DFT results

1. (110)-oriented GaP surface, otherwise free of adsorbates, reaction H* + H* → H2(g) (recombinative desorption) at two top atoms that face each other across a trough (Ga-H and P-H), slab area 1.25 nm² per cell: r²SCAN+rVV10 (remark: charges from the smooth valence density) q_Bader(reacting Ga) at the TS 0.87 e, q_Bader(reacting P) at the TS -0.68 e
2. bare GaN(10-10) surface, reaction PH3(g) → PH2* + H* (dissociative adsorption; PH2 goes to the Ga atom and H to the N atom) at two top atoms that face each other across a trough (bare Ga and bare N), periodic surface cell, 1.32 nm²: r²SCAN+rVV10 net Bader charge of the reacting Ga atom at the saddle point 1.54 e, net Bader charge of the reacting N atom at the saddle point -1.57 e, net Bader charge of the reacting P atom at the saddle point 1.08 e, net Bader charge of the reacting H atom at the saddle point 0.05 e